Calculated properties

Q: What does r²SCAN ΔSCF on r²SCAN+rVV10 geometries give for a surface Al atom (bonded to 6 Al, and to Cl of the adsorbate; 0.3 Å above the adsorbate-free surface's top heavy atom) beside the adsorbed product of the step AlCl3 → AlCl2* + Cl* on adsorbate-free Al (111) facet (coverage 0.91 per nm²) (remark: its lab check passed, but had no case like this; the product may have lower forms)?
A: The Al 2p3/2 core-level binding energy (CLBE, Fermi-level reference, aligned to one measured peak) is 73.02 eV, the Al 2p3/2 binding energy shift relative to the substrate peak is 0.37 eV, the initial-state contribution to the Al 2p3/2 core-level shift relative to the substrate peak is 0.26 eV and the Al 2p3/2 core-level shift from the substrate line (final-state part only) is 0.11 eV.